DFT results

## clean (110) surface of GaAs, surface As atom (bonded to H and 3 Ga; 0.4 Å below the adsorbate-free surface's top heavy atom) beside the adsorbed product of the step H2S → SH* + H* (H2S dissociates at a bond to H), surface coverage 0.74 nm⁻²
r²SCAN ΔSCF on r²SCAN+rVV10 geometries results
remark: its lab check passed, but had no case like this; its calibration, in a metal, may not carry over; the product may have lower forms
core-level As 3d5/2 binding energy (from the vacuum level of the adsorbate-free surface, calibrated to one measured line): 46.32 eV